Simulation summary

With RPBE//rev-vdW-DF2, we obtain for the reaction MoO2Br2* + SiI3* → MoO2Br* + SiBrI3* on Si-terminated Mo3Si(110) (remark: this method puts whole depositions too far uphill) an energy change of the surface reaction, each species adsorbed on its own of 0.20 eV.
With optB88-vdW//rev-vdW-DF2, we obtain for CO2(ads) → CO(ads) + O(ads) on Rh(111) at an O precoverage of 9.9 nm⁻² (slab cell with a surface area of 1.01 nm²) (remark: not checked against measurements; the layer rearranges into a higher form than its reference, and a lower one may exist; the search may have missed a lower arrangement of the layer) an energy change of the surface reaction, each species adsorbed on its own of 1.46 eV.
Calculations on the loss of one H atom from adsorbed CH<sub>3</sub>C(CH)NC(CH<sub>3</sub>)NC(CH<sub>2</sub>)CH<sub>2</sub> to the Cu(111) surface, leaving CH<sub>3</sub>C(C)NC(CH<sub>3</sub>)NC(CH<sub>2</sub>)CH<sub>2</sub>* and H* with optB88-vdW//rev-vdW-DF2 (remark: not checked against measurements) yield an energy change of the surface reaction, each species adsorbed on its own of 1.08 eV.
Calculations on the reaction C2H5* + H* → C2H6(g) (recombinative desorption) at the two atoms of one dimer (In-C2H5 and P-H) on otherwise bare InP(001)-(2×4) with surface heterodimers (in-plane supercell area 2.77 nm²) with RPBE//r²SCAN+rVV10 (remark: not checked against measurements; the surface rearranged as it relaxed) yield a reaction energy to the separated products of -0.49 eV, a reaction energy to the adsorbed products, before desorption of -0.39 eV and a desorption energy of the gaseous product of -0.10 eV.
Calculations on Al(C2H5)3Cl* + Ti(CH3)Cl2* -> Al(C2H5)2Cl* + Ti(C2H5)(CH3)Cl2* on Al-terminated Al3Ti (110) with r²SCAN+rVV10//rev-vdW-DF2 (remark: this method puts whole depositions too far uphill; may include the slab's own magnetism) yield an energy change of the surface reaction, each species adsorbed on its own of -0.55 eV.
Calculations on the etch step (*Si)2(*SiH)SiH + F2(g) → (*Si)2SiHF + *SiHF (F2 breaking the Si-Si dimer bond; doped with As; As in place of a subsurface Si, two bonds from the site) on Si(100)(2×1)-H, one H atop each dimer atom (1.18 nm² slab cell) with rev-vdW-DF2//r²SCAN+rVV10 (remark: not checked against measurements) yield a reaction energy from the separated reactants to the product of -7.38 eV.
With r²SCAN+rVV10, we obtain for the reaction Hf(NO3)4 → HfN3O9* + NO3* (in which further bonds part too) on bare TiN(100) surface (in-plane cell area 1.16 nm²) (remark: not checked against measurements; other bonds change too) a reaction energy before product desorption, relative to the separated reactants of -8.18 eV.
With optB88-vdW//r²SCAN+rVV10, we obtain for the reaction [C2H5O]* + HfCl4 → Cl* + [C2H5O]HfCl3 at a full inhibitor layer of ethanol (bound by EtOH + OH* → C2H5O* + H2O; 5.9 per nm²) on amorphous HfO2 with 6.7 OH per nm² (1.19 nm² cell) (remark: not checked against measurements; in the adsorbed product the ligand only bridges to the surface; one patch of a glass that a learned potential made) a reaction energy before product desorption, relative to the separated reactants of -1.04 eV.
With rev-vdW-DF2, we obtain for the reaction MoO(Cp)* → Mo(Cp)* + O* on Mo(111) (remark: this method puts whole depositions too far uphill) an energy change of the surface reaction, each species adsorbed on its own of -0.27 eV.
With RPBE//rev-vdW-DF2, we obtain for the reaction PF3* → PF2* + F* on Si-terminated hexagonal MoSi2(10-11) (remark: not checked against measurements; the surface itself rearranges) an energy change of the surface reaction, each species adsorbed on its own of -0.75 eV.
With RPBE//rev-vdW-DF2, we obtain for the reaction CH3CH2CH* → CH3CH2C* + H* on Si-terminated C49-TiSi2(021) (axes a < c < b) (remark: not checked against measurements) an energy change of the surface reaction, each species adsorbed on its own of -0.17 eV.
Calculations on the reaction Ru(acac)2(CO)* → Ru(acac)2* + CO* on Ru(10-15) (acac: acetylacetonate) with RPBE//rev-vdW-DF2 (remark: this method puts whole depositions too far uphill) yield an energy change of the surface reaction, each species adsorbed on its own of -0.18 eV.